Nb at the Mo position (Nb_Mo) in TiMoC2 (titanium molybdenum carbide) in #166 (1 out of 7) was studied in WC, where its near-Fermi-level density of states (DOS, window half-width ≈ 0.4 eV) equals 0.349 states/eV per atom.